| crystal | space group | case | theory | remark | result |
|---|---|---|---|---|---|
| Sr2TiBiSe6 | R-3, #148 | - | DFT (r2SCAN) | - | volume 28 Å³ per atom |
| CoPt2Ni5 | Cmmm | - | PET-OMat-S (machine-learned potential) | - | shear modulus (Hill average) 87.61 GPa; Young's modulus (Hill average) 228.3 GPa; Poisson's ratio (Hill average) 0.303; longitudinal speed of sound in a polycrystal 4.934 km/s; transverse speed of sound in a polycrystal 2.624 km/s; elastic Debye temperature 380.1 K |
| ordered In0.6Ga0.4P | R-3m, #166 | on the lattice of In3Al2P5 | DFT-PBEsol | - | density of states within about 0.2 eV of the Fermi level 0.471 states/eV per atom |
| BeCu2ZrS4 | Ama2, #40 | - | DFT (r2SCAN) | - | volume 18 Å³ per atom |
| Sc3ZrAu2 | P4/mmm | - | SOGGA11 | - | volume 21 Å³ per atom |
| LiScSn2O6 | R3, #146 | - | DFT-PBEsol | - | density 5.558 g/cm³; mean distance to the nearest neighbour 2.045 Å; lattice constant a 5.312 Å; lattice constant c 14.13 Å; mean distance from the Sn site to its 6 nearest neighbours 2.085 Å |
| FeAlO4 | P21/c | - | MACE-MPA-0 (machine-learned potential) | not the ground state; without LO-TO splitting | highest zone-center phonon frequency 556 cm⁻¹ |
| CrHgTe4 | P2/m, #10 | - | mTASK | - | density of states within about 0.4 eV of the Fermi level 0.351 states/eV per atom; largest spin moment on one atom 3.498 μB |
| Fe8GaN4 | I4/m | - | MACE-MPA-0 (machine-learned potential) | without LO-TO splitting | highest zone-center phonon frequency 464 cm⁻¹ |
| YBO2Se | Cmc21, #36 | - | AM05 | - | volume 19 Å³ per atom |
| HfZrNbN3 | P3m1 | - | PET-OMat-S (machine-learned potential) | - | volume 12 Å³ per atom |
| Rb2TeCl4Br2 | I4/mmm, #139 | -1.6% uniaxial strain along [110] | DFT-PBEsol | - | volume 31 Å³ per atom |
| KHgCl3 | Pm-3m, #221 | - | SevenNet-l3i5 (machine-learned potential) | - | volume 30 Å³ per atom |
| Ru6Al5Si | Cmmm, #65 | - | PET-MAD-S 1.6 (machine-learned potential) | - | lowest optical phonon at the zone centre (negative if imaginary) 133.6 cm⁻¹ |
| TiIr3SiGe | P-6m2 | - | DFT-PBEsol | - | formation energy -0.2 eV per atom |
| AgBC4PN3 | R3m | +2.4% uniaxial strain along [11-20] | vdW-DF3-opt1 | doubtful | hole mass (harmonic mean over directions) 2.419 m_e |